DFT results

With r2SCAN-D4//ωB97X-D3(BJ), we obtain for the pre-reactive complex for gas-phase ligand exchange between AlF3 and SiH2Cl2 to form AlHF2 and SiHCl2F (singlet state) (remark: not checked against measurements) a H(298 K) − ΣH(free reactants, 298 K) of -61.3 kJ mol⁻¹.
With PW6B95-D3(BJ)//ωB97X-D3(BJ), we obtain for an intermediate of the gas-phase reaction RuO4 + Si(NH2)3 → RuO3 + Si(O)(NH2)3 (doublet, with both the old and the new bonds; second reactant: a molecular model of a K centre, which is a threefold Si with an unpaired electron; surface modeled: silicon nitride) (remark: not checked against measurements) a H(298 K) − ΣH(free reactants, 298 K) of -393.3 kJ mol⁻¹.
With ωB97M-V//ωB97X-D3(BJ), we obtain for the pre-reaction complex of the gas-phase silylation InCl3 + SiHCl3 → In(SiCl3)Cl2 + HCl (singlet state) (remark: not checked against measurements) a H(298 K) − ΣH(free reactants, 298 K) of -31.5 kJ mol⁻¹.
Calculations on the reactant complex of the gas-phase oxidative addition MoCp(CO)(NO) + CH3OH → MoH(CH3O)Cp(CO)(NO) (singlet state) with PW6B95-D3(BJ)//ωB97X-D3(BJ) (ωB97X-V for some structures) (remark: not checked against measurements) yield a H(298 K) − ΣH(free reactants, 298 K) of -100.1 kJ mol⁻¹.